Simulation summary

[rev-vdW-DF2//r2SCAN+rVV10] amorphous InGaZnO4 with 6.9 OH per nm², reaction O-Sn(iPr)(NMe2)2* + H2O → O-Sn(iPr)(NMe2)(OH)* + HNMe2 (co-reactant's ligand exchange; following O-H* + Sn(iPr)(NMe2)3 → O-Sn(iPr)(NMe2)2* + HNMe2; the grafted Sn is bonded to two O of the surface), 1.16 nm² cell (remark: not checked against measurements; one patch of a glass that a learned potential made): E_ads before reaction (negative = bound) = -0.80 eV, energy of the separated products relative to the separated reactants = -0.27 eV, reaction energy from separated reactants to separated products, best site found = -0.40 eV, reaction energy excluding product desorption (separated reactants to adsorbed products) = -0.61 eV, desorption energy of the gaseous product = 0.34 eV
[r2SCAN+rVV10] H-covered Si0.75Ge0.25(001)-2×1, strained to the lattice of Si (−1.0%), reaction SiCl2(g) + H* → SiHCl2* (insertion in a surface bond) at a surface Si atom, 2.36 nm² cell (remark: not checked against measurements; one random arrangement of the alloy): E_ads before reaction (negative = bound) = -0.64 eV, energy of the product relative to the separated reactants = -2.02 eV
[ωB97M-V//r2SCAN+rVV10] hydroxylated α-Al2O3(0001), with 15.3 bridging OH per nm², reaction O-H* + ZnEt2 → O-ZnEt* + C2H6 (first ligand exchange), 1.37 nm² cell (remark: not checked against measurements): E_ads before reaction (negative = bound) = -0.93 eV, energy of the separated products relative to the separated reactants = -1.62 eV, reaction energy excluding product desorption (separated reactants to adsorbed products) = -1.95 eV, desorption energy of the gaseous product = 0.34 eV
[rev-vdW-DF2//r2SCAN+rVV10] hydroxylated MgO(111) with 13.1 bridging OH per nm², reaction O-H* + SiMe3(NMe2) → O-SiMe3* + HNMe2 (first ligand exchange), lateral cell area of 0.91 nm² (remark: not checked against measurements): E_ads before reaction (negative = bound) = -0.51 eV